Calculations on Zn2V2O7 in P-1 with r2SCAN meta-GGA yield an energy above the ground-state hull of 13 meV atom⁻¹, an E_coh per atom of 5.16 eV/atom and a D_calc of 4.22 g/cm3.